First-principles data

| Compound | Symmetry | System | Method | Remark | Result |
|---|---|---|---|---|---|
| Al3Sc | Pm-3m | free-standing 1.88 nm thick (110) film, 13 atomic layers, both faces Al-terminated | PBEsol on rescaled r²SCAN geometries | this method missed its lab check on elements' work functions | work function 4.09 eV |
| HF$_2$⁻-mediated Si–Sn bond scission in the SiGeSn model cluster SiH$_2$(OH)-SnH$_3$ in water | - | direct mechanism with no adduct intermediate, 3 additional explicit waters, etchant concentration 1 mol/L | r²SCAN-D4/SMD//B3LYP-D4 | this method missed its lab check; in ωB97M-V/SMD it lies below a neighboring minimum, so is no barrier from that side | Gibbs free energy change at 25 °C from the isolated reactants to the third transition state (transfer of hydrogen) -23.3 kJ mol⁻¹ |
| rock-salt ZrN | Fm-3m | - | RPBE + Boltzmann transport | the same calculation in r2SCAN missed its lab check; the phonons aren't converged | electron mean free path at 295 K, ρλ/ρ$_{ph}$ 4.87 nm; electronic mean free path at 295 K, weighted by contribution to the current 5.03 nm |
| gas-phase reaction Al(CH3CH(CH2)CH3)2(N(CH3)2) → Al(CH3CH(CH2)CH3)(N(CH3)2) + CH3CH(CH2)CH3 | - | - | ωB97M-V//PBE0-D3(BJ) | not checked against measurements | molar enthalpy of reaction at 298 K 345.5 kJ mol⁻¹ |
| substitutional N at the O site in amorphous In$_2$O$_3$ | - | on a threefold-coordinated O site with In neighbors at 2.07, 2.08 and 2.14 Å in the pristine host | HSE06 (relaxed in HSE06) | a learned potential made the glass; not checked against measurements, and a related check on crystals missed; one site in one model | reaction energy E$_r$ for occupying the vacant O site from ½N$_2$ (charge state going from 0 to -1, electron chemical potential at the CBM, negative if downhill) 1.47 eV; reaction energy E$_r$ for occupying the vacant O site from ½N$_2$ (charge state going from +2 to -1, electron chemical potential at the CBM, negative if downhill) 2.48 eV |
| H_i defect in amorphous In-Ga-Zn oxide, cation ratio In:Ga:Zn = 1:2:1 | - | simulation cell of 171 atoms, sample ID 1 | DFT-r2SCAN | a learned potential made the glass; not checked against measurements; the RPA puts such levels lower in energy | (+1/-1) CTL below the CBM (minimum-energy site for each charge, hydridic H only at -1) -0.81 eV; (+1/-1) charge transition level below the conduction band minimum, between the most stable site of each charge state -0.77 eV |
| clean (110)-oriented AlAs surface | - | reaction Sn (adatom) + Al (top layer) → Sn (top layer) + Al (adatom) (an adatom's exchange into the top layer), surface supercell of 1.36 nm² | transition-state theory on rev-vdW-DF2//r²SCAN+rVV10 | not checked against measurements; a structure isn't fully relaxed | log10 k (k in s⁻¹) at 400 °C 2.2; log10 k (k in s⁻¹) at 550 °C 4.1; log10 k (k in s⁻¹) at 700 °C 5.5 |
| baddeleyite (zirconia) | - | Cu replacing Zr (Cu$_{Zr}$), charge +2, spin 3/2, about C1 symmetry, nucleus: Cu with 4 O at 1.80 to 1.84 Å, part of the defect, 1.84 Å from the atom with the most spin | PBEsol on HSE06 geometries | a lower, rearranged state exists; the ground state is unsure | local spin population from Voronoi analysis 0.059 electrons |